Formula	System	Method	Remark	Mean initial-state ΔEB(O 1s) relative to the same atoms with no defect [eV]
amorphous indium gallium zinc oxide with an atomic ratio of In:Ga:Zn = 3:2:1	11 O atoms (those within 4 Å of the defect) at an O vacancy (charge +2; the missing O was bonded to 2 In, 1 Ga and 1 Zn; nearest metals In at 2.5 Å, Zn at 2.5 Å, In at 2.6 Å, Ga at 3.1 Å and Ga at 3.1 Å)	r2SCAN meta-GGA	not checked against measurements; a learned potential made the glass; without the cell's charged background, about 0.2 eV higher per unit of positive charge	-0.07